Calculated properties

When the aqueous cleavage of the Ge-H bond of GeH3-H by NH2O⁻ (3 further explicit waters, etchant at 1 mol/L, an alternative to the lowest path found, direct path with no adduct) is calculated with ωB97M-V/C-PCM//B3LYP-D4 (remark: this method missed its lab check; ωB97M-V's barriers for Ge and SiGe are far above those from measured etch rates), the Gibbs free energy barrier at 25 °C (largest rise from the reactants or any preceding minimum) is 127.0 kJ/mol.
We ran ωB97M-V/C-PCM//B3LYP-D4 on the aqueous oxidation of the Si-Si bond of SiF3-SiH2BH3⁻ (a cluster model of boron-doped silicon) by H2O2 (stepwise oxidative pathway, 1 M etchant, 3 added explicit waters) (remark: this method missed its lab check) and found that its Gibbs free energy barrier at 25 °C (largest rise from the reactants or any preceding minimum) is 99.7 kJ/mol and its log10 of the reaction rate per bond in 1/s from the Eyring equation at 25 °C with 1 M etchant is -4.7.
When the oxidation of the Si–Ge bond in SiGe (modeled as a Si(GeH$_{3}$)$_{3}$-GeH$_{3}$ cluster) by H$_{2}$O$_{2}$ together with F⁻ in aqueous solution (nonconcerted oxidation, 3 additional explicit H₂O, 1 M preformed etchant complex) is calculated with ωB97M-V/SMD//B3LYP-D4 (remark: this method missed its lab check; ωB97M-V's barriers for Ge and SiGe are far above those from measured etch rates), the Gibbs free energy barrier at 25 °C (largest rise from the reactants or any preceding minimum) is 118.1 kJ/mol and the decadic logarithm of the Eyring–Polanyi rate per bond in s⁻¹ at 25 °C with the pre-formed etchant complex at 1 mol dm⁻³ is -7.9.
We ran ωB97M-V/SMD//B3LYP-D4 on the breaking of the Ti-O bond by HF(aq) in titanium silicate modeled as the cluster TiF$_{3}$-OSi(OH)$_{3}$ (3 extra explicit H2O, [etchant] = 1 M, incoming ligand coordinates to the metal first) (remark: this method missed its lab check; the metal has fewer neighbors than in many solids, so may react far more easily than its film; the metal may hold too few waters; ωB97M-V's barriers on metals are below measured ones; forms with a further bridge, which can be much lower, were left out) and found that its Gibbs free energy barrier at 25 °C (largest rise from the reactants or any preceding minimum) is 40.8 kJ/mol and its log10 of the reaction rate per bond in 1/s from the Eyring equation at 25 °C with 1 M etchant is 5.6.